GaB5As6 (space group Pmm2) was studied in DFT (LDA), where its harmonic average of the effective mass of holes over crystal directions equals 0.275 m_e.